Calculated properties

## Au5Sn2Sb2 (C2/m), neutral Sn vacancy, 27-atom cell
GAM results
average DOS within approximately ±0.4 eV of the Fermi level: 0.398 states/eV per atom

## BaMg6Sn2 (P4/mmm)
TASK results
average DOS within approximately ±0.4 eV of the Fermi level: 0.229 states/eV per atom

## ReSeTe (P-1), 2D sheet, 2 layers thick
MACE-MPA-0+D3(BJ) (machine-learned potential) results
cleaving energy: 0.66 J/m^2

## BaBiLiSSe2 (Cmcm)
PBEsol+D3 results
remark: doubtful: it includes the strain energy of another functional's geometry
ΔE_f: -1.26 eV per atom

## Zr2RuGa3 (P63/mmc), neutral Zr vacancy, 36-atom cell, from the pure elements
HSE06 results
remark: doubtful: it includes the strain energy of another functional's geometry
formation enthalpy: 2.11 eV

## HfCuGe2 (P4/nmm), (101)-oriented surface, slab thickness = 3.5 Å
PBEsol results
average DOS within approximately ±0.2 eV of the Fermi level: 0.375 states/eV per atom

## NbSn (Cmcm), (001)-oriented surface, slab thickness = 11.1 Å
PBEsol results
γ_surf: 2.10 J/m^2

## Sb3Se4 (R-3m), Br substituting for Se (3-fold site), 1 in 16
r²SCAN results
remark: doubtful: it includes the strain energy of another functional's geometry
substitution energy: 0.01 eV

## ordered ZnTe0.25S0.25Se0.5 (Pm)
PET-OMat-S (machine-learned potential) results
compression modulus: 53 GPa

## triclinic CuWO4, (110)-oriented surface, slab thickness = 6.9 Å
PBEsol results
remark: not the ground state
net magnetization: 0.17 μ_B/atom

## Al2O3 (Pbcn), Sb substituting for Al, 1 in 16
LDA results
theoretical widest DOS gap near the Fermi level E_F: 3.212 eV
theoretical occupied-unoccupied gap: 3.212 eV
experiment: undoped Al2O3 (α (sapphire), R-3c): band gap = 8.8 eV

## AgCdInS3 (Cm), (010)-oriented surface, slab thickness = 8.1 Å
EV93 results
CBM depth below vacuum: 3.76 eV

## Mg14InBi (P-6m2), V_{Mg}^{0} (next to 1 Bi, 1 In and 10 Mg), 48-atom cell, μ_i = μ_i(pure element)
PBEsol results
formation enthalpy: 0.61 eV

## Ti3NTe (Cmcm), Zr_{Ti} (site 2 of 2), 1 out of 18
r²SCAN results
average DOS within approximately ±0.4 eV of the Fermi level: 0.677 states/eV per atom

## PrAsO4 (I41/a)
PBEsol results
net magnetization: 0.33 μ_B/atom

## Cd2In2O5 (R3m), Cd_{i}^{0}, 36-atom cell, μ_i = μ_i(pure element)
r²SCAN results
remark: doubtful
formation enthalpy: 2.30 eV